Simulation summary

[DD-RSH-CAM] Ca3Al3N5 in P-1: bandgap calculated with the DD-RSH-CAM functional = 4.37 eV